r2SCAN+rVV10 shifted to the HSE06 gap predicts that C18H28Br2O2 (P-1) has a threshold energy for direct absorption of 1 per micrometer of 4.36 eV, a theoretical absorption threshold measured from the band-gap energy of 0.07 eV, a threshold energy for direct absorption of 10 per micrometer of 4.36 eV, a direct-transition absorption coefficient α(589 nm) of 0.00 per μm and a photovoltaic efficiency limit of a 0.5 μm film from direct optical transitions of 0.0 %. r2SCAN shifted to the HSE06 gap predicts that W2UNa2O10 (P-1) has a threshold energy for direct absorption of 1 per micrometer of 4.32 eV, a theoretical absorption threshold measured from the band-gap energy of 0.21 eV, a threshold energy for direct absorption of 10 per micrometer of 4.79 eV, a direct-transition absorption coefficient α(589 nm) of 0.00 per μm and a photovoltaic efficiency limit of a 0.5 μm film from direct optical transitions of 0.0 %. r2SCAN shifted to the HSE06 gap gives K2NiF4-type Ca2GeO4 a threshold energy for direct absorption of 1 per micrometer of 5.66 eV, a theoretical absorption threshold measured from the band-gap energy of 0.57 eV, a threshold energy for direct absorption of 10 per micrometer of 6.38 eV, a direct-transition absorption coefficient α(589 nm) of 0.00 per μm and a photovoltaic efficiency limit of a 0.5 μm film from direct optical transitions of 0.0 %. r2SCAN shifted to the HSE06 gap gives YVO4 (Cmcm) a threshold energy for direct absorption of 1 per micrometer of 4.91 eV, a theoretical absorption threshold measured from the band-gap energy of 0.03 eV, a threshold energy for direct absorption of 10 per micrometer of 5.43 eV, a direct-transition absorption coefficient α(589 nm) of 0.00 per μm and a photovoltaic efficiency limit of a 0.5 μm film from direct optical transitions of 0.0 %. r2SCAN+U+rVV10 shifted to the HSE06 gap gives KPuVCl6 (P-31c) a threshold energy for direct absorption of 1 per micrometer of 2.78 eV, a theoretical absorption threshold measured from the band-gap energy of 0.02 eV, a threshold energy for direct absorption of 10 per micrometer of 5.40 eV, a direct-transition absorption coefficient α(589 nm) of 0.00 per μm and a photovoltaic efficiency limit of a 0.5 μm film from direct optical transitions of 5.8 %. r2SCAN+rVV10 shifted to the HSE06 gap predicts that C2H8NO3P (P2_12_12_1) has a threshold energy for direct absorption of 1 per micrometer of 7.80 eV, a theoretical absorption threshold measured from the band-gap energy of 0.30 eV, a threshold energy for direct absorption of 10 per micrometer of 8.51 eV, a direct-transition absorption coefficient α(589 nm) of 0.00 per μm and a photovoltaic efficiency limit of a 0.5 μm film from direct optical transitions of 0.0 %. r2SCAN shifted to the HSE06 gap gives Mo4Nd2TlLiO16 (C2/c) (remark: 4f levels left out) a threshold energy for direct absorption of 1 per micrometer of 3.88 eV, a theoretical absorption threshold measured from the band-gap energy of 0.07 eV, a threshold energy for direct absorption of 10 per micrometer of 4.48 eV, a direct-transition absorption coefficient α(589 nm) of 0.00 per μm and a photovoltaic efficiency limit of a 0.5 μm film from direct optical transitions of 0.1 %. r2SCAN+rVV10 shifted to the HSE06 gap predicts that In2PmCsBr6 (R3) (remark: 4f levels left out) has a threshold energy for direct absorption of 1 per micrometer of 4.01 eV, a theoretical absorption threshold measured from the band-gap energy of 0.23 eV, a threshold energy for direct absorption of 10 per micrometer of 4.01 eV, a direct-transition absorption coefficient α(589 nm) of 0.00 per μm and a photovoltaic efficiency limit of a 0.5 μm film from direct optical transitions of 0.0 %. r2SCAN shifted to the HSE06 gap gives NaNO (P21/c) a threshold energy for direct absorption of 1 per micrometer of 5.00 eV, a theoretical absorption threshold measured from the band-gap energy of 0.11 eV, a threshold energy for direct absorption of 10 per micrometer of 5.06 eV, a direct-transition absorption coefficient α(589 nm) of 0.00 per μm and a photovoltaic efficiency limit of a 0.5 μm film from direct optical transitions of 0.0 %. r2SCAN+U shifted to the HSE06 gap gives NiNa2O2 (Cmc2_1) a threshold energy for direct absorption of 1 per micrometer of 4.08 eV, a theoretical absorption threshold measured from the band-gap energy of 0.24 eV, a threshold energy for direct absorption of 10 per micrometer of 4.70 eV, a direct-transition absorption coefficient α(589 nm) of 0.00 per μm and a photovoltaic efficiency limit of a 0.5 μm film from direct optical transitions of 0.0 %. r2SCAN shifted to the HSE06 gap+SOC gives BeTlKCl4 (P2_1/m) a threshold energy for direct absorption of 1 per micrometer of 5.26 eV, a theoretical absorption threshold measured from the band-gap energy of 0.01 eV, a threshold energy for direct absorption of 10 per micrometer of 5.35 eV, a direct-transition absorption coefficient α(589 nm) of 0.00 per μm and a photovoltaic efficiency limit of a 0.5 μm film from direct optical transitions of 0.0 %. r2SCAN shifted to the HSE06 gap predicts that ZnTlRbF6 (P312) has a threshold energy for direct absorption of 1 per micrometer of 5.68 eV, a theoretical absorption threshold measured from the band-gap energy of 0.52 eV, a threshold energy for direct absorption of 10 per micrometer of 6.73 eV, a direct-transition absorption coefficient α(589 nm) of 0.00 per μm and a photovoltaic efficiency limit of a 0.5 μm film from direct optical transitions of 0.0 %. r2SCAN shifted to the HSE06 gap+SOC gives Pb3BaCl8 (I4/mmm) a threshold energy for direct absorption of 1 per micrometer of 4.40 eV, a theoretical absorption threshold measured from the band-gap energy of 0.60 eV, a threshold energy for direct absorption of 10 per micrometer of 4.58 eV, a direct-transition absorption coefficient α(589 nm) of 0.00 per μm and a photovoltaic efficiency limit of a 0.5 μm film from direct optical transitions of 0.0 %. r2SCAN+U shifted to the HSE06 gap gives ZrNiPr2O6 (P2_1/c) (remark: 4f levels left out) a threshold energy for direct absorption of 1 per micrometer of 5.33 eV, a theoretical absorption threshold measured from the band-gap energy of 0.12 eV, a threshold energy for direct absorption of 10 per micrometer of 5.45 eV, a direct-transition absorption coefficient α(589 nm) of 0.00 per μm and a photovoltaic efficiency limit of a 0.5 μm film from direct optical transitions of 0.0 %. r2SCAN shifted to the HSE06 gap gives Sc2Ba2O5 (Pbam) a threshold energy for direct absorption of 1 per micrometer of 4.77 eV, a theoretical absorption threshold measured from the band-gap energy of 0.60 eV, a threshold energy for direct absorption of 10 per micrometer of 5.53 eV, a direct-transition absorption coefficient α(589 nm) of 0.00 per μm and a photovoltaic efficiency limit of a 0.5 μm film from direct optical transitions of 0.0 %. r2SCAN shifted to the HSE06 gap predicts that MoGd2O6 (I-42m) has a threshold energy for direct absorption of 1 per micrometer of 5.23 eV, a theoretical absorption threshold measured from the band-gap energy of 0.29 eV, a threshold energy for direct absorption of 10 per micrometer of 5.31 eV, a direct-transition absorption coefficient α(589 nm) of 0.00 per μm and a photovoltaic efficiency limit of a 0.5 μm film from direct optical transitions of 0.0 %.